chalcopyrite GaAlN2, -0.75% biaxial strain in the (001) plane | HSE06 | calculated Eg^dir: 4.351 eV | strain energy Es: 1.224 meV/atom | average in-plane stress (σxx + σyy)/2 (tensile > 0): -2.242 GPa
Ga2SeS (R3m) | r²SCAN0 | calculated Eg^dir: 3.154 eV